DFT results

r2SCAN+rVV10//rev-vdW-DF2 run on RhCl(PF3)2* → Rh(PF3)2* + Cl* on Rh(211) precovered with 7.9 O/nm², 1.78 nm² cell (remark: the same calculation in rev-vdW-DF2 missed its lab check on clean surfaces' barriers; the barrier may be far too high, as the path may not begin at the reactant's lowest pose; the saddle has no imaginary mode on a rigid slab; the layer rearranges into a higher form than its reference, and a lower one may exist; the slab's lower magnetic state isn't used; the clean surface's value is doubtful) finished: transition-state destabilization relative to the clean surface, both energies referenced to the gas (positive = less stable) = 2.11 eV
RPBE//rev-vdW-DF2 run on SiH(CH3)3(a) → SiH(CH3)2(a) + CH3(a) on fluorine-precovered molybdenum (110) at 10.7 F nm⁻², 1.12 nm² cell (remark: the layer has a lower arrangement that the search missed; the layer rearranges into a higher form than its reference, and a lower one may exist; only an estimate, as no saddle converged; the clean surface's value is doubtful) finished: transition-state destabilization relative to the clean surface, both energies referenced to the gas (positive = less stable) = 0.13 eV
rev-vdW-DF2 run on reaction Ru(Me-amd)2(CO)2* → Ru(Me-amd)2(CO)* + CO* on Al-terminated RuAl(100) precovered with 22.3 Ru per nm², 1.61 nm² cell, Me-amd: N,N'-dimethylacetamidinate (remark: this method missed its lab check on clean surfaces' barriers; the program warned about an electronic state; the search may have missed a lower arrangement of the layer; it binds differently on the clean surface) finished: transition-state destabilization relative to the clean surface, both energies referenced to the gas (positive = less stable) = -5.13 eV
optB88-vdW//rev-vdW-DF2 run on the reaction SiHCl3* → SiHCl2* + Cl* on Si-terminated C54-TiSi2(111) precovered with 8.8 Si per nm², 1.36 nm² cell (remark: the same calculation in rev-vdW-DF2 missed its lab check on clean surfaces' barriers; it binds differently on the clean surface) finished: transition-state destabilization relative to the clean surface, both energies referenced to the gas (positive = less stable) = 0.21 eV
r2SCAN+rVV10//rev-vdW-DF2 run on the reaction Al(CH3)2Cl* → Al(CH3)Cl* + CH3* on Al/Ir-terminated IrAl(110) precovered with 15.6 Ir per nm², 1.02 nm² cell (remark: the same calculation in rev-vdW-DF2 missed its lab check on clean surfaces' barriers; the clean surface's value is doubtful; further bonds break past the saddle) finished: transition-state destabilization relative to the clean surface, both energies referenced to the gas (positive = less stable) = -0.49 eV
r2SCAN+rVV10//rev-vdW-DF2 run on conversion of adsorbed H2O to adsorbed OH plus adsorbed hydrogen on Ru(10-15) covered beforehand by 1.2 DMPD per nm², 1.69 nm² cell, dmpd: 2,4-dimethylpentadienyl (remark: the same calculation in rev-vdW-DF2 missed its lab check on clean surfaces' barriers; the clean surface's cell may differ in width) finished: transition-state destabilization relative to the clean surface, both energies referenced to the gas (positive = less stable) = 0.11 eV
RPBE//rev-vdW-DF2 run on reaction Co(EtCp)2* → Co(EtCp)* + (EtCp)* on Si-terminated CoSi2(111) precovered with 2.7 N(CH3)2 per nm², 1.49 nm² cell (remark: the clean surface's value is doubtful) finished: transition-state destabilization relative to the clean surface, both energies referenced to the gas (positive = less stable) = 1.87 eV
r2SCAN+rVV10//rev-vdW-DF2 run on reaction IrCp(CO)2* + O* → Ir(CO)2* + cyclo[CH(O)CHCHCHCH]* on Ir(211) precovered with 7.7 O per nm², 1.82 nm² cell (remark: the same calculation in rev-vdW-DF2 missed its lab check on clean surfaces' barriers; a lower path, on which other bonds change too, may exist; only an estimate, as no saddle converged; the clean surface's cell may differ in width; the clean surface's value is doubtful) finished: transition-state destabilization relative to the clean surface, both energies referenced to the gas (positive = less stable) = 3.90 eV
optB88-vdW//rev-vdW-DF2 run on TiCl4* → TiCl3* + Cl* over Al-terminated Al3Ti(110) in the presence of 5.7 C2H5 per nm², 1.4 nm² cell (remark: the same calculation in rev-vdW-DF2 missed its lab check on clean surfaces' barriers; the program warned about an electronic state; the layer rearranges into a higher form than its reference, and a lower one may exist; only an estimate, as no saddle converged; it binds differently on the clean surface) finished: transition-state destabilization relative to the clean surface, both energies referenced to the gas (positive = less stable) = 2.62 eV
rev-vdW-DF2 run on the reaction Cu(P(CH3)3)(Cp)* → Cu(P(CH3)3)* + (Cp)* on Al-terminated θ-CuAl2(001) precovered with 6.0 C2H5 per nm², 1.83 nm² cell (remark: this method missed its lab check on clean surfaces' barriers; the saddle has no imaginary mode on a rigid slab; the surface itself rearranges; the layer rearranges into a higher form than its reference, and a lower one may exist; the search may have missed a lower arrangement of the layer; getting through the layer probably has a higher barrier; it binds differently on the clean surface) finished: transition-state destabilization relative to the clean surface, both energies referenced to the gas (positive = less stable) = 3.25 eV
rev-vdW-DF2 run on the reaction SiH2Cl2* → SiH2Cl* + Cl* on Ni/Si-terminated NiSi(111) precovered with 1.9 Me-amd per nm², 1.54 nm² cell, Me-amd: N,N'-dimethylacetamidinate (remark: this method missed its lab check on clean surfaces' barriers; the search may have missed a lower arrangement of the layer; getting through the layer probably has a higher barrier; an earlier saddle may be higher; the clean surface's cell may differ in width; the clean surface's value is doubtful; it binds differently on the clean surface; the top lies below the separated reactants or products) finished: transition-state destabilization relative to the clean surface, both energies referenced to the gas (positive = less stable) = -0.55 eV
r2SCAN+rVV10//rev-vdW-DF2 run on the reaction Mo(N(CH3)2)4* → Mo(CH3NCH2)(N(CH3)2)3* + H* on Si-terminated tetragonal MoSi2(112) precovered with 6.1 Cl per nm², 1.65 nm² cell (remark: the same calculation in rev-vdW-DF2 missed its lab check on clean surfaces' barriers; the surface itself rearranges; the layer rearranges into a higher form than its reference, and a lower one may exist; the search may have missed a lower arrangement of the layer; may include a further rebuilding of the surface; it binds differently on the clean surface) finished: transition-state destabilization relative to the clean surface, both energies referenced to the gas (positive = less stable) = 1.33 eV
rev-vdW-DF2 run on reaction SiH3CH3* → CH3* + SiH3* on Si-terminated NiSi2(111) precovered with 5.2 CH2CHCH2 per nm², 1.15 nm² cell (remark: this method missed its lab check on clean surfaces' barriers; the layer has a lower arrangement that the search missed; the barrier may be too high, as the path starts above the reactants' lowest state; the layer rearranges into a higher form than its reference, and a lower one may exist; the search may have missed a lower arrangement of the layer; it binds differently on the clean surface) finished: transition-state destabilization relative to the clean surface, both energies referenced to the gas (positive = less stable) = 1.72 eV
RPBE//rev-vdW-DF2 run on H elimination from adsorbed SiH4 to adsorbed SiH3 on Si-terminated PtSi(011) (lattice axes b < a < c) carrying 5.7 F/nm², 1.58 nm² cell (remark: the layer has a lower arrangement that the search missed; the surface itself rearranges; counts from the reactant's rearranged layer; it binds differently on the clean surface) finished: transition-state destabilization relative to the clean surface, both energies referenced to the gas (positive = less stable) = 0.34 eV
RPBE//rev-vdW-DF2 run on Si2H6(ads) → SiH3SiH2(ads) + H(ads) on TaSi2(10-12) (Si termination, Si precoverage 11.8 nm⁻²), 1.53 nm² cell (remark: it binds differently on the clean surface; the clean surface's value is doubtful) finished: transition-state destabilization relative to the clean surface, both energies referenced to the gas (positive = less stable) = 1.29 eV
r2SCAN+rVV10//rev-vdW-DF2 run on the reaction SiH3Cl* → SiH2Cl* + H* on Si-terminated tetragonal WSi2(112) precovered with 18.5 W per nm², 1.24 nm² cell (remark: the same calculation in rev-vdW-DF2 missed its lab check on clean surfaces' barriers; the surface itself rearranges; the layer rearranges into a higher form than its reference, and a lower one may exist; the layer is metastable; only an estimate, as no saddle converged; a reactant or product has no intact minimum; the clean surface's value is doubtful; it binds differently on the clean surface) finished: transition-state destabilization relative to the clean surface, both energies referenced to the gas (positive = less stable) = -2.86 eV
optB88-vdW//rev-vdW-DF2 run on SiHCl3* → SiCl3* + H* on CsCl-type RuSi(110), Ru/Si termination, 16.5 Ru per nm² precoverage, 0.97 nm² cell (remark: the same calculation in rev-vdW-DF2 missed its lab check on clean surfaces' barriers; the program warned about an electronic state; the clean surface's value is doubtful; the saddle is mainly another motion than the bond's breaking) finished: transition-state destabilization relative to the clean surface, both energies referenced to the gas (positive = less stable) = -0.20 eV
r2SCAN+rVV10//rev-vdW-DF2 run on reaction Si3H8* → SiH3SiH2* + SiH3* on Si-terminated IrSi(011) (axes b < a < c) precovered with 7.6 Si per nm², 1.57 nm² cell (remark: the same calculation in rev-vdW-DF2 missed its lab check on clean surfaces' barriers; it binds differently on the clean surface; the clean surface's value is doubtful) finished: transition-state destabilization relative to the clean surface, both energies referenced to the gas (positive = less stable) = 0.92 eV
r2SCAN+rVV10//rev-vdW-DF2 run on elementary step SiH2Cl2* → SiHCl2* + H* on the Si termination of Mo3Si(110) at 5.9 nm⁻² I precoverage, 1.35 nm² cell (remark: the same calculation in rev-vdW-DF2 missed its lab check on clean surfaces' barriers; it binds differently on the clean surface) finished: transition-state destabilization relative to the clean surface, both energies referenced to the gas (positive = less stable) = 2.34 eV
rev-vdW-DF2 run on reaction Ni(dmap)2* → Ni(CH3N(CH3)CH2C(CH3)O)(dmap)* + H* on Al/Ni-terminated NiAl(110) precovered with 4.9 Al(CH3) per nm², 1.64 nm² cell, dmap: 1-dimethylamino-2-propoxide (remark: this method missed its lab check on clean surfaces' barriers; the barrier may be too high, as the path starts above the reactants' lowest state; the clean surface's cell may differ in width) finished: transition-state destabilization relative to the clean surface, both energies referenced to the gas (positive = less stable) = 0.78 eV
RPBE//rev-vdW-DF2 run on *Ta(CH3O)4 decomposition to *Ta(CH3O)3 + *CH3O over the Al-terminated (110) facet of Al3Ta already covered by 10.8 O adatoms per nm², 1.4 nm² cell (remark: the layer has a lower arrangement that the search missed; the barrier may be too high, as the path starts above the reactants' lowest state; the saddle has no imaginary mode on a rigid slab; the surface itself rearranges; counts from the reactant's rearranged layer; the barrier may be too low, as DFT didn't follow the whole path) finished: transition-state destabilization relative to the clean surface, both energies referenced to the gas (positive = less stable) = 0.19 eV
r2SCAN+rVV10//rev-vdW-DF2 run on Si3H8* → SiH3SiHSiH3* + H* on Co/Si-terminated CoSi(100) with 3.2 Me-amd per nm², 1.56 nm² cell, Me-amd: N,N'-dimethylacetamidinate (remark: the same calculation in rev-vdW-DF2 missed its lab check on clean surfaces' barriers; the layer has a lower arrangement that the search missed; the barrier may be far too high, as the path may not begin at the reactant's lowest pose; the slab's lower magnetic state isn't used; the clean surface's cell may differ in width; the clean surface's value is doubtful) finished: transition-state destabilization relative to the clean surface, both energies referenced to the gas (positive = less stable) = 3.39 eV
optB88-vdW//rev-vdW-DF2 run on the reaction AlI3* → AlI2* + I* on Al-terminated γ-TiAl(110) precovered with 8.8 CH3 per nm², 1.37 nm² cell (remark: the same calculation in rev-vdW-DF2 missed its lab check on clean surfaces' barriers; the layer has a lower arrangement that the search missed; the barrier may be too high, as the path starts above the reactants' lowest state; the saddle has no imaginary mode on a rigid slab; the surface itself rearranges; the search may have missed a lower arrangement of the layer; may include a further rebuilding of the surface; the layer is metastable; the clean surface's value is doubtful) finished: transition-state destabilization relative to the clean surface, both energies referenced to the gas (positive = less stable) = 2.24 eV